| crystal | space group | system | functional | remark | formation enthalpy [eV] |
|---|---|---|---|---|---|
| tetragonal Zr$_3$GeO$_8$ | I$\bar{4}$2m, #121 | neutral Zr vacancy (4-fold site), 24-atom cell, from the pure elements | DFT (PBE) | - | 16.03 |
| rock-salt ScAs | Fm-3m | neutral Li interstitial, 32-atom cell, Sc-rich | SevenNet-0 (machine-learned potential) | - | 0.23 |
| rhombohedral Mg$_3$ZnO$_4$ (magnesium zinc oxide) | R$\bar{3}$m, #166 | neutral H interstitial, 32-atom cell, from the pure elements | MACE-MPA-0 (machine-learned potential) | - | 2.09 |
| tetragonal SnSiS$_4$ | P$\bar{4}$m2, #115 | neutral S vacancy (next to 2 Sn), 24-atom cell, from the pure elements | rVV10 | - | 0.88 |
| trigonal CSi$_3$ | P3m1, #156 | neutral Si vacancy (next to 3 C), 36-atom cell, Si-rich | PET-MAD-S 1.6 (machine-learned potential) | - | -0.31 |
| lacunar spinel Nb$_4$GaSe$_8$ | - | neutral Ga interstitial, 26-atom cell, from the pure elements | DFT (PBE) | doubtful: it includes the strain energy of another functional's geometry | 2.05 |
| cubic NiSbS | P2$_1$3, #198 | neutral S on the Sb site, 24-atom cell, from the pure elements | LAK | doubtful: it includes the strain energy of another functional's geometry | 0.14 |
| triclinic In$_4$O$_3$Te$_3$ | P1, #1 | neutral In vacancy (site 3 of 4), 30-atom cell, from the pure elements | r2SCAN meta-GGA | - | 2.70 |
| LiAl5O8 | Pmna | neutral O vacancy (site 2 of 3), 28-atom cell, from the pure elements | DFT (PBEsol) | - | 6.66 |
| stishovite (SiO2) | P42/mnm | neutral F interstitial, 24-atom cell, O-rich | SevenNet-0 (machine-learned potential) | - | 3.84 |
| Mg2ZnO3 | P-3m1 | neutral Mg vacancy (site 1 of 3), 48-atom cell, from the pure elements | DFT (PBEsol) | - | 8.31 |
| tetragonal HfZrN$_2$ (hafnium zirconium nitride) | P4/nmm, #129 | neutral Hf vacancy, 32-atom cell, from the pure elements | MACE-MPA-0 (machine-learned potential) | - | 2.35 |
| orthorhombic BaO$_2$ (barium oxide) | Immm, #71 | neutral Li interstitial, under -1.6% of biaxial strain in the (100) plane, 24-atom cell, O-rich | SevenNet-0 (machine-learned potential) | - | -0.53 |
| rhombohedral SnP$_3$ (tin phosphide) | R$\bar{3}$m, #166 | neutral P vacancy, 32-atom cell, Sn-rich | PET-OMat-S (machine-learned potential) | - | 1.21 |
| cubic TiNbCo$_4$ intermetallic | F$\bar{4}$3m, #216 | neutral Nb on the Co site, 24-atom cell, from the pure elements | DFT (PBEsol) | - | 0.94 |
| trigonal HfSSe | P3m1, #156 | neutral Hf vacancy, 27-atom cell, from the pure elements | optB86b-vdW | doubtful: it includes the strain energy of another functional's geometry | 7.11 |